| Compound | Symmetry | Case | Theory | Remark | N↑ − N↓ in the atom's Voronoi cell [electrons] |
|---|---|---|---|---|---|
| monoclinic HfO2 | P21/c | complex formed by a tungsten-for-hafnium substitution and a magnesium-for-hafnium substitution (W_Hf–Mg_Hf), charge +1, spin 1/2, about C1 symmetry, nucleus: Hf with 7 O at 2.04 to 2.24 Å, 2.24 Å from the atom with the most spin | DD-PBE0 on HSE06 geometries | this charge is never the stable one | -0.011 |